Computed values

Q: What does r²SCAN give for K2Mn(BO3)2 (R-3m)?
A: The formation energy is -2.29 eV/atom.

Task: estimate the r²SCAN result for HfNi4Ir (F-43m).
Answer: formation energy -0.41 eV/atom

Q: What does r²SCAN give for CuReO4 (P63)?
A: The formation energy is -1.40 eV/atom.

Q: What does HSEsol give for Cd2GeSe4 (Pmn21)?
A: The formation energy is -0.54 eV/atom.